{"compound": "potassium fluorohafnate (K2HfF6)", "space_group": "#189", "method": "rSCAN", "remark": "doubtful: it includes the strain energy of another functional's geometry", "formation energy per atom [eV atom⁻¹]": -3.7}
{"compound": "PoTb", "space_group": "#225", "method": "HSE06", "magnetization M [Bohr magnetons per atom]": 3.1}
{"compound": "AgAuInPd", "space_group": "#119", "method": "optPBE-vdW", "density of states N(E) averaged over approximately EF ± 0.2 eV [states/eV per atom]": 0.377, "⟨vF⟩ [10⁵ m/s]": 9.694}
{"compound": "ordered AlAs0.8Sb0.2", "space_group": "#8", "system": "Si_As defect (site 2 of 4), 1 in 20", "method": "HSE06", "calculated largest gap near EF [eV]": 1.518, "calculated highest occupied to lowest unoccupied eigenvalue gap [eV]": 0.000}
{"compound": "2H-chromium disulfide", "method": "r2SCAN-L", "calculated largest gap near EF [eV]": 0.529, "calculated highest occupied to lowest unoccupied eigenvalue gap [eV]": 0.529}
{"compound": "Ag3Cu2Al3", "space_group": "P3m1", "method": "EAM (force field)", "bulk modulus B [GPa]": 104}
{"compound": "Hf6Sb2V", "space_group": "#157", "system": "neutral Hf_Sb defect, 27-atom cell", "method": "HSE06", "density of states N(E) averaged over approximately EF ± 0.4 eV [states/eV per atom]": 0.634}
{"compound": "ordered Cd0.4Hg0.4Zn0.2Se0.8S0.2", "space_group": "#8", "method": "r2SCAN", "formation energy per atom [eV atom⁻¹]": -0.6}
{"compound": "ordered CdS0.8Te0.2", "space_group": "#119", "system": "(1 0 0) face, 6.3 Å film", "method": "PBEsol", "valence band maximum below the vacuum level [eV]": 5.2}
{"compound": "rutile hafnia", "system": "(0 0 1) face, 9.6 Å film", "method": "LDA", "valence band maximum below the vacuum level [eV]": 6.3}
{"compound": "Ge2SbSe3", "space_group": "#2", "system": "neutral Sb_i defect, 36-atom cell, from the pure elements", "method": "HSE06", "remark": "doubtful: it includes the strain energy of another functional's geometry", "energy of formation [eV]": 1.3}
{"compound": "Sc6ZnTe2", "space_group": "P-62m", "method": "r2SCAN", "formation energy per atom [eV atom⁻¹]": -0.7}